Computed values

HSE06 on r²SCAN geometries predicts that the intrinsic stacking fault (ISF) on (111) in CSi in #216 (normal strain of +3% across the plane (positive = tensile), σ_⊥ held at the resulting value and its work included, one per 52 Å in a periodic cell) (remark: not checked against measurements; a shift away from the gap comes only from the repetition; not converged with the faults' spacing) has a calculated narrowing of the energy gap E_g of 0.016 eV, a ΔE_v relative to the perfect crystal of 0.050 eV and a conduction band minimum relative to that of the pristine bulk of 0.034 eV.
HSE06 on r²SCAN geometries predicts that the twin lamella three spacings thick on (111) in GaAs in F-43m (both faces together, repeated every 59 Å) (remark: not checked against measurements; a shift away from the gap comes only from the repetition) has a calculated narrowing of the energy gap E_g of 0.006 eV, a ΔE_v relative to the perfect crystal of 0.015 eV and a conduction band minimum relative to that of the pristine bulk of 0.010 eV.
r2SCAN predicts that the anti-phase boundary on the (110) plane in BeTe in #216 (image separation of 30 Å) (remark: not checked against measurements) has a calculated narrowing of the energy gap E_g of 2.302 eV, a ΔE_v relative to the perfect crystal of 1.157 eV and a conduction band minimum relative to that of the pristine bulk of -1.145 eV.
TASK on r²SCAN geometries gives the embedded four-layer slab with cubic stacking on (0001) in Si in #194 (both faces combined, in a supercell with a 57 Å repeat) (remark: not checked against measurements; a shift away from the gap comes only from the repetition) a calculated narrowing of the energy gap E_g of -0.028 eV, a ΔE_v relative to the perfect crystal of -0.024 eV and a conduction band minimum relative to that of the pristine bulk of 0.003 eV.